r2SCAN+rVV10 predicts that Na3GdI3Br3 [Cm] has a bulk modulus B of 14 GPa.
r2SCAN meta-GGA predicts that Cu2Cr3TaS8 [R-3m] has a largest atom-resolved magnetic moment of 2.73 μ_B, a Js of 0.00 T and an energy of the lowest non-ferromagnetic order relative to the ferromagnetic state of -7 meV per magnetic atom.
Experimentally, CdCl2 (R-3m) has a cohesive energy of 2.53 eV per atom. Experimentally, CdCl2 (hexagonal, R-3m) has a density of 4.05 g/cm³. r2SCAN+rVV10 gives CdCl2 [R-3m] (spin polarisation off) a density ρ of 4.11 g/cm^3 and a cohesive energy of 2.75 eV/atom.
r2SCAN+rVV10 gives a (001)-oriented surface of LiH5C3O4 [P2_1/c] a γ_surf of 0.10 J m-2.
r2SCAN meta-GGA gives ScTi3O [Pm-3m] a G of 66 GPa and a Young's modulus of 169 GPa.
r2SCANh gives InAl31Ge16S16 [P2] an average volume per atom of 21.9 Å³ per atom.
r2SCAN+rVV10 predicts that a (210)-oriented surface of Zr2In3 [P4/m] has a vacuum work function of 4.13 eV.
r2SCAN meta-GGA predicts that a (210)-oriented surface of ordered Hg0.75Cd0.25Te [P-43m] has a γ_surf of 0.25 J m-2.